* lithium magnesium ruthenium germanide (LiMgRuGe) (F-43m, no. 216), (110) surface plane: DFT (r2SCAN) E_vac − E_F 3.41 eV